Calculated properties

SbAs₃Se₆ (space group P2₁/m), F replacing Se, 2e (0.98, 0.25, 0.63) by r2SCAN+rVV10 with HSE06 band edges → transition level above valence band (+1/-1) 0.67 eV, transition level below conduction band (+1/-1) 0.27 eV
Zn₂TeSe (space group P3m1), interstitial Te by HSE (remark: further charges may be stable) → transition level above valence band (+2/0) 0.11 eV, transition level below conduction band (+2/0) 1.39 eV
CdZn₃Se₄ (space group Amm2), Li replacing Cd by r2SCAN+rVV10 with HSE06 band edges → transition level above valence band (0/-1) 0.06 eV, transition level below conduction band (0/-1) 1.97 eV
BaTb₂S₄ (space group Pnma), La replacing Ba by HSE (remark: 4f levels left out) → transition level above valence band (+1/0) 2.55 eV, transition level below conduction band (+1/0) 0.03 eV
MgCd₂Te₃ (space group Cc), Cd monovacancy, position 4a, x/a = 0.0, y/b = 0.25, z/c = 0.5 by r2SCAN+rVV10 with HSE06 band edges (remark: further charges may be stable) → transition level above valence band (+2/0) 0.27 eV, transition level below conduction band (+2/0) 1.88 eV, transition level above valence band (-1/-2) 1.00 eV, transition level below conduction band (-1/-2) 1.15 eV
WMo₃Se₈ (space group P6̄m2), Mo monovacancy, Wyckoff position 2h (1/3, 2/3, 0.25) by r2SCAN+rVV10 with HSE06 band edges (remark: further charges may be stable) → transition level above valence band (0/-1) 0.40 eV, transition level below conduction band (0/-1) 0.98 eV, transition level above valence band (-1/-2) 0.92 eV, transition level below conduction band (-1/-2) 0.46 eV
cesium thiocyanate (space group Pnma), F replacing S by DD-RSH-CAM → transition level above valence band (+1/-1) 2.75 eV, transition level below conduction band (+1/-1) 4.56 eV
monoclinic Cu₂SiS₃ (space group Cc), antisite Cu on the Si sublattice by DD-RSH-CAM (remark: further charges may be stable) → transition level above valence band (-1/-2) 1.34 eV, transition level below conduction band (-1/-2) 1.61 eV, transition level above valence band (-2/-3) 2.75 eV, transition level below conduction band (-2/-3) 0.20 eV
palladium phosphide sulfide (space group Pbcn), S monovacancy by HSE → transition level above valence band (0/-1) 1.47 eV, transition level below conduction band (0/-1) 0.34 eV
cubic Y2O3 (space group Ia-3), F on O's site by DD-RSH-CAM (remark: further charges may be stable) → transition level above valence band (+1/0) 6.09 eV, transition level below conduction band (+1/0) 0.96 eV, transition level above valence band (0/-1) 6.70 eV, transition level below conduction band (0/-1) 0.35 eV
antiperovskite Ca₃SnO, Cl replacing O by HSE → transition level above valence band (+1/0) 0.37 eV, transition level below conduction band (+1/0) 0.00 eV
ferroelectric orthorhombic hafnium oxide, N replacing O next to Si replacing Hf by r²SCAN → transition level above valence band (+3/+1) 1.30 eV, transition level above valence band (+1/-1) 1.47 eV
AgCd₂AlS₄ (space group I4̄2m), Al monovacancy by HSE (remark: further charges may be stable) → transition level above valence band (+3/+1) 0.51 eV, transition level below conduction band (+3/+1) 1.96 eV, transition level above valence band (+1/-1) 1.09 eV, transition level below conduction band (+1/-1) 1.38 eV, transition level above valence band (-1/-3) 2.07 eV, transition level below conduction band (-1/-3) 0.41 eV
Li₅TaO₅ (space group C2/m), Tm replacing Li, 4i Wyckoff site with reduced coordinates (0.29, 0, 0.15) by r2SCAN with HSE06 band edges (remark: further charges may be stable; 4f levels left out) → transition level above valence band (+2/+1) 4.38 eV, transition level below conduction band (+2/+1) 0.98 eV
B1 magnesium oxide, C replacing Mg by HSE → transition level above valence band (+2/+1) 3.07 eV, transition level below conduction band (+2/+1) 3.47 eV, transition level above valence band (+1/0) 4.02 eV, transition level below conduction band (+1/0) 2.52 eV, transition level above valence band (0/-2) 4.81 eV, transition level below conduction band (0/-2) 1.73 eV
akimotoite (magnesium metasilicate), H interstitial by DD-RSH-CAM → transition level above valence band (+1/-1) 7.47 eV, transition level below conduction band (+1/-1) 2.73 eV